Computed values

- neutral complex [Hf(C4H6NO4)(OH)3(H2O)2] in water, distorted octahedral, singlet, ligand bound by 1 carboxyl O, protonated at amine N; ligand, in any protonation state: L-aspartate: B3LYP-D4/C-PCM with no outer waters bond length from Hf to the ligand's carboxyl O 2.172 Å, bond length from Hf to hydroxide 2.006 Å, shortest bond length from Hf to water 2.305 Å, longest bond length from Hf to water 2.332 Å